First-principles data

formula & case & functional & remark & system potential energy measured from that of the unperturbed target and the free projectile [eV] \\
\hline
bare Si(111), with adatoms and rest atoms (2×2) & one impact of a neutral 50 eV Ar atom, incident along the surface normal, on a trajectory passing 1.28 Å from the Si atom 1.3 Å below the top and 1.35 Å from the Si atom 1.8 Å below the top, substrate at 0 K, at the moment of maximum force on the projectile & RPBE on r²SCAN geometries & not checked against measurements; one trajectory, not a mean & 15.39 \\
reconstructed β-Si₃N₄(0001) without any termination & one impact of a neutral 50 eV Ar atom, incident at 75° from the normal, on a line that passes 0.98 Å from N at the top and 1.38 Å from Si 0.6 Å below the top, slab at 0 K, at the moment of the greatest force on the projectile & r²SCAN+rVV10 on r²SCAN geometries & not checked against measurements; one trajectory, not a mean & 8.63 \\
fluorinated monoclinic HfO2(-111), with 18.3 F per nm² & one impact of a neutral 50 eV Kr atom, incident along the normal, on a line that passes 1.14 Å from F 1.0 Å above the top and 1.30 Å from Hf 0.5 Å below the top, slab at 0 K, at the moment of the greatest force on the projectile & RPBE on r²SCAN geometries & not checked against measurements; one trajectory, not a mean & 21.92 \\